Computed values

TaO(AsO4) (P4/n); GGA-PBE; cell volume per atom 13 Å³/atom
CsCuNi2S4 (No. 65); r²SCAN; cell volume per atom 24 Å³/atom
Bi2Ge3Te6 (No. 160); r2SCAN+D4; magnetic moment 0.0 μB per atom
Li4BaCdTe4 (No. 119); GGA-PBEsol; calculated E_gap 1.3 eV
BaLaMgRuO6 (No. 146); r²SCAN; magnetic moment 0.0 μB per atom
calcium magnesium tungstate (Ca2MgWO6) (No. 146); r²SCAN; heat of formation -3.0 eV per atom
CsCd2Se3 (No. 92); r2SCAN+rVV10; first-step O2 uptake by mass 6.9 %
Tm2CO (No. 15); r²SCAN; heat of formation -2.1 eV per atom
SmPaO4 (No. 141); r²SCAN (remark: 4f levels left out); calculated E_gap 3.2 eV
chromium antimonate (CrSbO4) (No. 65); GGA-PBE; heat of formation -1.6 eV per atom
MnN2O2Cl4 (No. 12); r2SCAN+rVV10; D_calc 2.46 g/cc; E_hull (compound itself excluded from the hull) 176 meV atom⁻¹; E_coh 3.28 eV per atom
Ta2WCo2B4 (No. 12); GGA-PBE; heat of formation -0.6 eV per atom
Y2Co2Zn (No. 71); r²SCAN; largest atom-resolved magnetic moment 1.43 μ_B; net magnetization 0.26 T; absolute value of the spin polarization at EF 16 %; min(E_non-FM) − EFM 24 meV per magnetic atom
Li7N2Cl (No. 164); HSE; heat of formation -0.6 eV per atom
TaNF (No. 14); r²SCAN; cell volume per atom 11 Å³/atom
L12 TiIr3 (No. 221); GGA-PBE; heat of formation -0.7 eV per atom
Sr2CoRuO6 (C2/m); r²SCAN; calculated direct band gap 0.55 eV
Cu3O2 (No. 122); r²SCAN; D_calc 5.41 g/cc; E_coh 3.90 eV per atom
Pm2Ac3AsS3 (No. 156); r²SCAN; D_calc 7.09 g/cc; E_hull (compound itself excluded from the hull) 33 meV atom⁻¹; density of states at the Fermi energy 0.45 per eV per atom
manganese(II) metaphosphate (MnP2O6) (No. 5); r2SCAN+rVV10; magnetic moment 0.0 μB per atom
Cr2TiO6 (P42/mnm); r²SCAN; D_calc 4.69 g/cc; E_coh 5.70 eV per atom; density of states at the Fermi energy 0.271 per eV per atom
Tl3U4O12 (Im-3m); r²SCAN; magnetic moment 0.0 μB per atom
Co3IrS8 (No. 148); r²SCAN; largest atom-resolved magnetic moment 1.33 μ_B; net magnetization 0.27 T; absolute value of the spin polarization at EF 100 %
Mg3ZnO4 (No. 65); r2SCANh; cell volume per atom 9 Å³/atom
YPtHg (No. 62); r²SCAN; rigidity modulus 30 GPa; E 83 GPa
RbNaTa2O6 (No. 123); r²SCAN; B0 209 GPa
YGa2Ge2 (No. 166); r²SCAN; D_calc 5.76 g/cc; E_hull (compound itself excluded from the hull) 29 meV atom⁻¹; E_coh 3.95 eV per atom; density of states at the Fermi energy 0.22 per eV per atom
Ta4Co2N (No. 227); r²SCAN; largest atom-resolved magnetic moment 1.34 μ_B; net magnetization 0.36 T; absolute value of the spin polarization at EF 59 %; min(E_non-FM) − EFM 35 meV per magnetic atom
Pd3Bi2 (P-6m2); r²SCAN; cell volume per atom 21 Å³/atom
BaYAgTe3 (No. 63); optB86b-vdW; D_calc 6.28 g/cc; E_hull (compound itself excluded from the hull) -38 meV atom⁻¹
Ra3Mn4O9 (No. 187); r2SCAN+U (remark: the magnetic order is undecided); largest atom-resolved magnetic moment 4.32 μ_B; net magnetization 0.31 T; min(E_non-FM) − EFM -57 meV per magnetic atom
TaNiB (P-62m); r²SCAN; D_calc 12.73 g/cc; E_hull (compound itself excluded from the hull) 72 meV atom⁻¹; E_coh 6.87 eV per atom; density of states at the Fermi energy 0.27 per eV per atom